Simulation summary

When the complex formed by Sn at the In position and a H interstitial defect in c-indium sesquioxide is calculated with PBE0, the binding energy for Sn(In)⁺ + H(i)⁺ -> (Sn(In)-H(i))²⁺ (isolated defects minus complex) is -0.31 eV.
We ran r²SCAN on the complex formed by Hf at the Si position and S at the O position in low quartz (silicon dioxide) (remark: the host may rearrange around Hf_Si–S_O(+2); S_O(+2) may not be converged; the host may rearrange around S_O(+2)) and found that its binding energy for Hf(Si)⁰ + S(O)²⁺ -> (Hf(Si)-S(O))²⁺ (isolated defects minus complex) is 1.83 eV.